{"compound": "MnAuO3", "space_group": "P2_1/m, monoclinic", "system": "neutral oxygen vacancy (V_O) (next to 1 Au and 2 Mn), cell size N_atoms = 30", "method": "HSE06", "remark": "not the ground state", "calculated largest spacing between adjacent energy levels near the Fermi level [eV]": 1.414, "calculated energy gap between occupied and unoccupied states [eV]": 1.414, "total spin moment ms of the cell [μ_B]": 24, "maximum spin magnetic moment on a single atom [μ_B]": 3.522}
{"compound": "Mg2HgZn3S6", "space_group": "Cm, monoclinic", "system": "substitutional gallium on the zinc site (Ga_Zn) (site 3 of 3), 1 out of 9", "method": "r2SCAN", "length of lattice vector a [Å]": 14.65, "b-axis length [Å]": 3.948, "lattice constant c [Å]": 9.407, "average distance from the dopant site to its 4 nearest neighbors [Å]": 2.401, "change in cell volume per atom [%]": 1.211}
{"compound": "ZrS2 (zirconium disulphide)", "space_group": "Fd-3m, cubic", "experimental value": "ZrS2 (phase not stated): band gap 1.7 eV (bulk)", "method": "HISS", "calculated E_gap [eV]": 1.64}
{"compound": "MgBeSn2As4", "space_group": "I-4, tetragonal", "method": "HSE06", "calculated E_gap [eV]": 1.24}
{"compound": "TiMo2Al", "space_group": "F-43m, cubic", "method": "vdW-DF-cx", "DOS near EF (about ±0.2 eV) [states/eV per atom]": 1.070, "mean carrier speed at the Fermi energy [10⁵ m/s]": 2.452}
{"compound": "Ta3V3Rh2", "space_group": "R32, rhombohedral", "method": "r2SCAN", "remark": "doubtful: the average over energy may be far from the value at the Fermi level itself, and can even change the other way", "DOS near EF (about ±0.4 eV) [states/eV per atom]": 0.798}
{"compound": "Ca2Au4InAl3", "space_group": "P-4m2", "system": "neutral Ca interstitial, 30-atom cell", "method": "r2SCAN", "DOS near EF (about ±0.4 eV) [states/eV per atom]": 0.394}
{"compound": "La2Rh2Ga", "space_group": "Cmce", "method": "r2SCAN+SOC", "remark": "doubtful: it includes the strain energy of another functional's geometry", "formation energy from the elements [eV per atom]": -0.84}
{"compound": "ZrMo2O8", "space_group": "C2/m", "method": "HSE06", "calculated largest spacing between adjacent energy levels near the Fermi level [eV]": 4.290, "calculated energy gap between occupied and unoccupied states [eV]": 4.290}
{"compound": "Pd2Au3Sn2", "space_group": "C2/m, monoclinic", "system": "(100) facet, 9.2-Å-thick slab", "method": "r2SCAN", "workfunction [eV]": 4.58}
{"compound": "Ba4PdSeI2", "space_group": "P2/m, monoclinic", "system": "neutral palladium self-interstitial (Pd_i), 32-atom supercell, referenced to the pure elements", "method": "PBEsol", "E_f [eV]": 0.00}
{"compound": "YGaSe2", "space_group": "R-3m, rhombohedral", "system": "(11-20) facet, 4.0-Å-thick slab", "method": "r2SCAN", "valence band maximum below the vacuum level [eV]": 5.23}
{"compound": "In2V2O7", "space_group": "C2/m", "system": "Pb substituting for In, 25% Pb", "method": "HSE06", "remark": "doubtful", "calculated largest spacing between adjacent energy levels near the Fermi level [eV]": 1.887}
{"compound": "beta-bismuth orthoniobate", "system": "substitutional iron on the bismuth site (Fe_Bi) (7-fold site), 1 out of 4", "method": "PBEsol+SOC", "total spin moment ms of the cell [μ_B]": 4.994, "maximum spin magnetic moment on a single atom [μ_B]": 3.907, "maximum absolute local orbital moment [μ_B]": 0.022}
{"compound": "In6TeS3Se2", "space_group": "P3m1", "system": "P substituting for S (site 2 of 3), 1 in 9", "method": "SevenNet-0 (machine-learned potential)", "remark": "doubtful: it includes the strain energy of another functional's geometry", "substitution energy [eV]": 1.26}
{"compound": "SbSe2", "space_group": "R-3m, rhombohedral", "system": "2D form, number of layers: 1", "method": "r2SCAN+D3(BJ)", "workfunction [eV]": 5.39}
{"compound": "AuRhO2", "space_group": "P6_3/mmc, hexagonal", "method": "HSE06", "calculated E_gap [eV]": 1.73}
{"compound": "CrSb3S8", "space_group": "R-3m, rhombohedral", "system": "neutral chromium on the antimony site (Cr_Sb), cell size N_atoms = 24", "method": "HSE06", "DOS near EF (about ±0.4 eV) [states/eV per atom]": 0.146, "spin polarization near the Fermi level [%]": -29.89, "total spin moment ms of the cell [μ_B]": 7.563, "maximum spin magnetic moment on a single atom [μ_B]": 2.976}
{"compound": "CaInN", "space_group": "P4/nmm, tetragonal", "system": "neutral calcium vacancy (V_Ca), 24-atom supercell, referenced to the pure elements", "method": "SevenNet-l3i5 (machine-learned potential)", "E_f [eV]": 4.66}
{"compound": "IrCo6Ni5", "space_group": "Cmmm, orthorhombic", "system": "substitutional palladium on the cobalt site (Pd_Co) (next to 4 Co, 2 Ir and 6 Ni), 1 out of 18", "method": "SCAN+rVV10", "remark": "doubtful: it includes the strain energy of another functional's geometry", "substitution energy [eV]": 0.31}
{"compound": "BaSbAs", "space_group": "P2_1/m, monoclinic", "method": "r2SCAN+SOC", "remark": "doubtful", "DOS near EF (about ±0.2 eV) [states/eV per atom]": 0.270}
{"compound": "TaNi2Al3", "space_group": "P4/mmm, tetragonal", "method": "HSE06", "volume [Å³/atom]": 13.3}
{"compound": "TaIrSi", "space_group": "Pnma, orthorhombic", "system": "neutral carbon in an interstitial position (C_i), 24-atom supercell, referenced to the pure elements", "method": "r2SCAN+SOC", "remark": "doubtful: it includes the strain energy of another functional's geometry", "E_f [eV]": 2.16}
{"compound": "NiSe (nickel monoselenide)", "space_group": "P6_3/m, hexagonal", "system": "(0001) facet, 7.5-Å-thick slab", "method": "LDA", "remark": "doubtful: it includes the strain energy of another functional's geometry", "surface energy γ [J m-2]": 0.45}